Task: estimate the MACE-MPA-0 (machine-learned potential) result for Y4PAsBiSb [P2/m, #10].
Answer: lowest Γ-point phonon frequency excluding acoustic modes (imaginary reported as negative) 61.54 cm⁻¹

Task: estimate the hybrid DFT (HSE06) result for Zr2HfC3 [P3m1, #156] (+1.6% biaxial strain in the (0001) plane).
Answer: lowest Γ-point phonon frequency excluding acoustic modes (imaginary reported as negative) 86.09 cm⁻¹